PET-OMat-S (machine-learned potential) gives Mg8Sr3Er [P-4m2, no. 115] a bulk modulus of 30 GPa.